DFT results

At the PBEsol+DMFT level, Ag2TiS3 (Cmc21) (on the lattice of Ag2GeS3) shows a largest lasting moment of a d shell in the paramagnet of 0.000 μB and a largest instantaneous moment of a d shell of 1.484 μB. According to PBEsol+DMFT, Pd2PtCd (No. 123) has a largest lasting moment of a d shell in the paramagnet of 0.044 μB, a largest instantaneous moment of a d shell of 0.630 μB and a mass enhancement of the quasiparticles of 1.036. According to PBEsol+DMFT, Ru2O3 (No. 12) has a largest lasting moment of a d shell in the paramagnet of 0.130 μB, a largest instantaneous moment of a d shell of 1.362 μB and a mass enhancement of the quasiparticles of 1.260. According to PBEsol+DMFT, ordered Ba1.5Sr0.5NiSbO6 (No. 115) (on the lattice of Ba3SrNi2Bi2O12) has a largest lasting moment of a d shell in the paramagnet of 0.860 μB, a largest instantaneous moment of a d shell of 1.476 μB and a mass enhancement of the quasiparticles of 2.903. At the PBEsol+DMFT level, Cu2V (No. 63) (on the lattice of VAu2) shows a largest lasting moment of a d shell in the paramagnet of 3.023 μB and a largest instantaneous moment of a d shell of 3.285 μB. According to PBEsol+DMFT, D019 GaFe3 has a largest lasting moment of a d shell in the paramagnet of 1.481 μB, a largest instantaneous moment of a d shell of 2.189 μB and a mass enhancement of the quasiparticles of 3.796. According to PBEsol+DMFT, Mn2KH7 (No. 65) has a largest lasting moment of a d shell in the paramagnet of 3.408 μB and a largest instantaneous moment of a d shell of 3.600 μB. According to PBEsol+DMFT, Co4Ir3 (No. 160) (+2% uniaxial strain along [1-100]) has a largest lasting moment of a d shell in the paramagnet of 0.942 μB, a largest instantaneous moment of a d shell of 1.672 μB and a mass enhancement of the quasiparticles of 2.042. At the PBEsol+DMFT level, ordered LaNiSn0.5Si0.5As (No. 99) (+1% biaxial strain in the (001) plane) shows a largest lasting moment of a d shell in the paramagnet of 0.070 μB, a largest instantaneous moment of a d shell of 0.976 μB and a mass enhancement of the quasiparticles of 1.144. According to PBEsol+DMFT, CoPt7 (Fm-3m) (+1% biaxial strain in the (001) plane) has a largest lasting moment of a d shell in the paramagnet of 1.892 μB and a largest instantaneous moment of a d shell of 2.010 μB. At the PBEsol+DMFT level, Co2PdNi9 (P4/mmm) shows a largest lasting moment of a d shell in the paramagnet of 1.399 μB, a largest instantaneous moment of a d shell of 1.792 μB and a mass enhancement of the quasiparticles of 2.813. At the PBEsol+DMFT level, FeRh2Nb (No. 123) shows a largest lasting moment of a d shell in the paramagnet of 2.630 μB and a largest instantaneous moment of a d shell of 2.796 μB.